Calculated properties

r2SCAN+rVV10//rev-vdW-DF2 gives the decomposition of SiH3CH3* to SiH2CH3* and H* on the Sc/Si-terminated (010) surface of ScSi indexed with c < a < b (remark: the same calculation in rev-vdW-DF2 missed its lab check) an activation barrier from the adsorbed reactant of 0.23 eV and an energy of the transition state relative to the gas-phase reactant of -0.94 eV.
HSE06 on r2SCAN geometries predicts that an O atom (bonded to 1 In, 1 Ga and 2 Zn; to 1 In, 2 Ga and 1 Zn without the defect; 3.66 Å from the defect) at interstitial H (charge -1; as a hydroxyl; nearest metals Ga at 2.4 Å, In at 2.5 Å, Zn at 2.6 Å, In at 2.6 Å and Ga at 3.5 Å) in amorphous InGaZnO4 cooled from the melt at 3 K/ps (remark: such values missed their lab check; a learned potential made the glass; metals trap two of the electrons, and in HSE06 such forms are almost never as stable as charge +1; includes a lasting rearrangement of the glass) has a quadrupole coupling C_Q of ¹⁷O of -3.91 MHz.
LC-ωPBE gives a Ge dangling bond (backed by three Si) near the interface of SiO2 on relaxed Si0.75Ge0.25(001) (0.5 Å into the Si0.75Ge0.25 from interface 2, total charge 0, reaction: Ge• + H2 → Ge-H + H) (remark: one path at one site in one model; the released atom ends up bonded, not free; the same calculation in HSE06 missed its lab check) an energy of the transition state relative to the neutral dangling bond alone and H2 in the gas of 1.35 eV, an energy of the final state relative to the neutral dangling bond alone and H2 in the gas of -0.04 eV and a reaction energy from separated reactants to separated products of 1.11 eV.
rev-vdW-DF2 gives C_Co in FM Co(0001) (site depth 1.9 Å) (carbon relaxes away from the ideal site) (remark: this method missed its lab check on pure metals) a substitution energy (C taken from gaseous CH4 minus 2 H2, Co returned to ferromagnetic solid Co) of 3.50 eV and a segregation energy (from the like site 4.0 Å deep, negative if this site is favored) of 0.03 eV.
HSE06+rVV10 on r2SCAN+rVV10 geometries predicts that one Ni atom on free-standing monolayer 1H-MoS2 with a vacancy of one Mo and three of its S neighbours (cut from the upper face) (where it lands from above, in a periodic sheet of 77 atoms) has a highest filled level relative to the vacuum (on the atom's side) of -6.09 eV and a lowest empty level relative to the vacuum (on the atom's side) of -5.23 eV.
r²SCAN gives interstitial hydrogen at the coincidence interface joining the (110) face of tetragonal MoSi2 to the nitrogen-terminated (0001) face of TaN in the WC structure (interfacial solute density of one atom per 0.71 nm², 4:9 surface cells in coincidence at 0.1°, TaN side strained by 2.8% and 2.5%) (remark: this method missed its lab check; an idealized interface, with no sites tried inside the TaN; the host has moments that may be an artifact; the fracture surfaces are metastable) a Rice-Wang change in the work of separation per solute atom (negative if embrittling) (solute on the MoSi2 fracture surface) of 0.08 eV and a change in the work of separation per area (solute on the MoSi2 fracture surface) of 0.02 J/m².
LC-ωPBE-D3(BJ)/SMD//B3LYP-D4 predicts that aqueous-phase Si–N bond breaking by HF in silicon nitride modeled by the SiF3-NH2 cluster (3 added explicit waters, c(etchant) = 1 mol/L, along the associative path) (remark: this method missed its lab check) has a Gibbs energy of the reactant complex relative to the separated reactants (25 °C) of 31.2 kJ/mol, a Gibbs energy of the first transition state relative to the separated reactants (Si-F forms and 2 H transfers, 25 °C) of 35.3 kJ/mol, a Gibbs energy of the first intermediate relative to the separated reactants (adduct, 25 °C) of -2.9 kJ/mol, a Gibbs energy of the second intermediate relative to the separated reactants (adduct, 25 °C) of -52.2 kJ/mol, a Gibbs energy of the third transition state relative to the separated reactants (Si-O forms, 25 °C) of -37.0 kJ/mol and a Gibbs energy of the third intermediate relative to the separated reactants (adduct, 25 °C) of -78.4 kJ/mol.
DD-PBE0 on HSE06 geometries predicts that a divacancy (V2) (V_C–V_C) in diamond (C) (charge 0, spin 1, about C2 symmetry, nucleus: C with 3 C at 1.49 to 1.51 Å, 2.73 Å from the atom with the most spin, mean of 2 alike) (remark: the ground state is unsure; may be spin-contaminated) has an isotropic ¹³C hyperfine coupling a of 90.9 MHz, an axial ¹³C hyperfine coupling b (A∥ = a + 2b) of 25.3 MHz and a net spin on the atom (in its Voronoi cell) of 0.485 electrons.
r²SCAN gives phosphorus incorporated on the oxygen sublattice (P_O) in MgO (lowest-energy configuration for each charge state) (remark: the supercell may bias an open shell's anisotropy; not checked against measurements) a lowest principal value of the elastic dipole (positive if it expands the crystal) (charge +1, Fermi level at the valence band top) of 16.8 eV, a middle principal value of the elastic dipole (positive if it expands the crystal) (charge +1, Fermi level at the valence band top) of 16.8 eV and a highest principal value of the elastic dipole (positive if it expands the crystal) (charge +1, Fermi level at the valence band top) of 26.4 eV.
DD-RSH-CAM predicts that O on Te's site in 2H-MoTe2 in P63/mmc (remark: this charge state isn't settled) has a distance from the O atom to its nearest neighbour, Mo (charge -1) of 2.03 Å and a displacement of the O atom from the lattice site (charge -1) of 0.84 Å.
rev-vdW-DF2//r2SCAN+rVV10 predicts that the reaction O-H* + SiMe3(NMe2) → O-SiMe3* + HNMe2 (first ligand exchange) on hydroxylated m-ZrO2(-111), OH_br density = 4.5 nm⁻² (br = bridging) (1.33 nm² surface cell) (remark: r2SCAN+rVV10 missed its lab check on barriers) has an activation barrier (from the adsorbed state) of 0.57 eV, a transition-state energy (relative to the separated reactants) of -0.21 eV, a reverse barrier (from the adsorbed products) of 1.06 eV and an overall barrier (largest rise from any state to a later one, desorption included) of 0.63 eV.
HSE06 on r2SCAN geometries gives an O atom (bonded to 2 In and 1 Ga; to 3 In and 1 Ga without the defect; 1.46 Å from the defect) at interstitial H (charge +1; as a hydroxyl; nearest metals Ga at 2.4 Å, In at 2.7 Å, Ga at 2.8 Å, In at 2.9 Å and In at 3.1 Å) in amorphous indium-gallium oxide (1:1 In:Ga) (remark: such values missed their lab check; a learned potential made the glass; includes a lasting rearrangement of the glass) a quadrupole coupling C_Q of ¹⁷O of 2.68 MHz.
rev-vdW-DF2//r2SCAN+rVV10 gives HfCl4 adsorbed on Br-terminated Si(100)-(2×1) with one Br per dimer atom (intact molecule, surface coverage 0.85 nm^-2) (remark: not checked against measurements) an adsorption energy (negative if bound) of -0.31 eV.
HSE06-D3(BJ)//r2SCAN+rVV10 gives the reaction GeH2* → Ge* + H2(g) (elimination from an adsorbed fragment; the group's H leaves with one of its own H atoms) bridging neighbouring atoms of two dimers in one row (Ge and Ge) on otherwise H-covered Si(001)-2×1, with its top layer of Ge (2.36 nm² cell) (remark: not checked against measurements; a lower path may exist) an activation barrier of 1.70 eV and a reverse barrier (from the adsorbed products) of 1.14 eV.
binary-encounter-Bethe (BEB) theory on Hartree-Fock orbitals with an ωB97M-V threshold predicts that gaseous PH2(SH) (name: (sulfanyl)phosphine) (remark: not checked against measurements) has a total electron-impact ionization cross section at 10 eV of 0.0430 Å², a total electron-impact ionization cross section at 12 eV of 0.802 Å², a total electron-impact ionization cross section at 15 eV of 1.95 Å², a total electron-impact ionization cross section at 20 eV of 4.14 Å², a total electron-impact ionization cross section at 30 eV of 6.76 Å² and a total electron-impact ionization cross section at 50 eV of 8.47 Å².
r2SCAN + SOC predicts that SrZn11 in I4_1/amd (r2SCAN lattice parameters and atomic positions) has a mean Fermi velocity of 8.65 ×10⁵ m/s.